* tetragonal P42/nmc HfO$_{2}$ with Sn substituting 3.12% of the cations, zero stress, one Hf$_{31}$SnO$_{64}$ special quasirandom structure (SQS): LDA (remark: the same calculation in r2SCAN+rVV10 missed its lab check; functionals disagree widely) mean static relative permittivity at constant strain 59.7, smallest principal static relative permittivity, strain-clamped 21.9, intermediate principal component of the static permittivity tensor (clamped) 77.4, largest eigenvalue of the static dielectric tensor at fixed strain 79.8